First-principles data

formula  space group  case  theory  remark  result
tetragonal bismuth oxybromide  -  neutral bromine vacancy defect (Vac<sub>Br</sub>), 24-site supercell  rVV10  doubtful: the moment doesn't fit the electron count, so bands are partly filled on this k-mesh  total magnetic moment per cell 0.629 Bohr magnetons; maximum spin magnetic moment on a single atom 0.018 Bohr magnetons
orthorhombic MgCoO<sub>2</sub>  Pmn2<sub>1</sub>  neutral cobalt vacancy defect (Vac<sub>Co</sub>), 32-site supercell  r2SCAN meta-GGA  not the ground state  total magnetic moment per cell 23 Bohr magnetons; maximum spin magnetic moment on a single atom 2.576 Bohr magnetons
orthorhombic silica (SiO<sub>2</sub>)  Pna2<sub>1</sub>  neutral copper in an interstitial position (Cu<sub>i</sub>), 24-site supercell  DFT (PBEsol)  -  total magnetic moment per cell 0.999 Bohr magnetons; maximum spin magnetic moment on a single atom 0.238 Bohr magnetons
WMo3S8  Pmm2  neutral Mo interstitial, 24-atom cell  rev-vdW-DF2  doubtful  total magnetic moment per cell 0.143 Bohr magnetons; maximum spin magnetic moment on a single atom 0.059 Bohr magnetons
rhombohedral In<sub>2</sub>GaAlO<sub>6</sub>  R3  cadmium on the gallium site (Cd<sub>Ga</sub>), substituted fraction x = 1/4  PBE+D3(BJ)  -  total magnetic moment per cell 1 Bohr magnetons; maximum spin magnetic moment on a single atom 0.117 Bohr magnetons
monoclinic Ga<sub>3</sub>Nb<sub>3</sub>N<sub>8</sub>  Pm  tin on the gallium site (Sn<sub>Ga</sub>) (site 2 of 3), substituted fraction x = 1/6  r2SCAN meta-GGA  doubtful  total magnetic moment per cell 0.481 Bohr magnetons; maximum spin magnetic moment on a single atom 0.190 Bohr magnetons
rutile manganese(II) fluoride  -  iron on the manganese site (Fe<sub>Mn</sub>), substituted fraction x = 1/8  DFT (PBE)  -  total magnetic moment per cell 1 Bohr magnetons; maximum spin magnetic moment on a single atom 4.543 Bohr magnetons
orthorhombic TiPN<sub>3</sub>  Amm2  carbon on the nitrogen site (C<sub>N</sub>) (next to 1 P), substituted fraction x = 1/18  r2SCAN meta-GGA  -  total magnetic moment per cell 1 Bohr magnetons; maximum spin magnetic moment on a single atom 0.293 Bohr magnetons
wolframite-type scandium tantalate  P2/c  calcium on the scandium site (Ca<sub>Sc</sub>), substituted fraction x = 1/4  DFT (PBEsol)  -  total magnetic moment per cell 0.997 Bohr magnetons; maximum spin magnetic moment on a single atom 0.111 Bohr magnetons
rhombohedral InAlO<sub>3</sub>  R3m  nitrogen on the oxygen site (N<sub>O</sub>) (site 1 of 3), 16.7% N-doped  PBE+D3(BJ)  -  total magnetic moment per cell 1 Bohr magnetons; maximum spin magnetic moment on a single atom 0.592 Bohr magnetons
antimony selenide (Sb<sub>2</sub>Se<sub>3</sub>)  -  germanium on the antimony site (Ge<sub>Sb</sub>) (6-fold site) in a sheet, 12.5% Ge-doped  r2SCAN meta-GGA  -  total magnetic moment per cell 1 Bohr magnetons; maximum spin magnetic moment on a single atom 0.174 Bohr magnetons
W2MoS6  Cm  neutral W-on-S antisite (site 2 of 6), 36-atom cell  r2SCAN+rVV10  -  total magnetic moment per cell 2 Bohr magnetons; maximum spin magnetic moment on a single atom 1.326 Bohr magnetons
tetragonal BaZnAsF  P4/nmm  neutral zinc vacancy defect (Vac<sub>Zn</sub>), 32-site supercell  PBE0  doubtful  total magnetic moment per cell 0.000 Bohr magnetons
rhombohedral SnSi<sub>7</sub>  R3  neutral tin vacancy defect (Vac<sub>Sn</sub>), 32-site supercell  DFT-LDA  doubtful  total magnetic moment per cell 0.000 Bohr magnetons
rhombohedral aluminum sulfide (Al<sub>2</sub>S<sub>3</sub>)  R-3c  neutral aluminum vacancy defect (Vac<sub>Al</sub>), 30-site supercell  r2SCAN meta-GGA  doubtful: the moment doesn't fit the electron count, so bands are partly filled on this k-mesh  total magnetic moment per cell 2.125 Bohr magnetons; maximum spin magnetic moment on a single atom 0.241 Bohr magnetons
orthorhombic Pb<sub>2</sub>HfTiO<sub>6</sub>  Pmm2  fluorine on the oxygen site (F<sub>O</sub>) (site 5 of 5), 8.33% F-doped  DFT (PBE)  doubtful  total magnetic moment per cell 0.169 Bohr magnetons; maximum spin magnetic moment on a single atom 0.082 Bohr magnetons